Computed values

At the r2SCAN meta-GGA level, a neutral N vacancy (next to 6 Nb) in TaNb3N4 (P-6m2) (32 atoms per supercell) shows an electronic density of states near the Fermi level (within about 0.4 eV) of 0.307 states/eV per atom. According to DFT (PBE), a neutral Si vacancy (10-fold site) in IrCoSi4 (R-3m) (24 atoms per supercell) has an electronic density of states near the Fermi level (within about 0.4 eV) of 0.437 states/eV per atom. At the DFT (PBE) level, neutral O at an interstitial site in L12 MnZn3 (32 atoms per supercell) (remark: not the ground state) shows an electronic density of states near the Fermi level (within about 0.4 eV) of 0.498 states/eV per atom and a degree of spin polarisation around EF of -23.47 %. At the DFT-LDA level, Nb4TaC3N2 (Amm2) shows an electronic density of states near the Fermi level (within about 0.4 eV) of 0.579 states/eV per atom. At the BLYP level, CuGaSSe (P3m1) shows an electronic density of states near the Fermi level (within about 0.4 eV) of 0.256 states/eV per atom. At the r2SCAN meta-GGA level, a neutral Co-on-Pt antisite (next to 2 Co, 2 Pt and 6 Si) in CoPt2NiSi4 (Pm) (32 atoms per supercell) shows an electronic density of states near the Fermi level (within about 0.4 eV) of 0.258 states/eV per atom. According to DFT (PBE), a neutral Ti vacancy in TiVO4 (Cmmm) (24 atoms per supercell) (remark: doubtful: the average over energy may be far from the value at the Fermi level itself, and can even change the other way) has an electronic density of states near the Fermi level (within about 0.4 eV) of 0.053 states/eV per atom. According to r2SCAN meta-GGA, FePdSn4 (I422) has an electronic density of states near the Fermi level (within about 0.4 eV) of 0.494 states/eV per atom, a degree of spin polarisation around EF of -27.81 % and a max. atomic spin moment ms of 2.372 Bohr magnetons. At the PBE+D3(BJ) level, Bi substituting for Sn in WSnSe4 (P-6m2) (1 in 4) shows an electronic density of states near the Fermi level (within about 0.4 eV) of 0.342 states/eV per atom. At the WC level, a W atom occupying a Nb lattice site (site 2 of 3) in TaNb3V2N6 (P3m1) (x_W = 11.1%) shows an electronic density of states near the Fermi level (within about 0.4 eV) of 0.145 states/eV per atom. According to DFT-LDA, a neutral P interstitial in ZrCuSiP (P4/nmm) (32-atom cell) has an electronic density of states near the Fermi level (within about 0.4 eV) of 0.310 states/eV per atom. According to DFT (PBEsol), a neutral Hf vacancy in rock-salt HfN (32 atoms per supercell) has an electronic density of states near the Fermi level (within about 0.4 eV) of 0.290 states/eV per atom.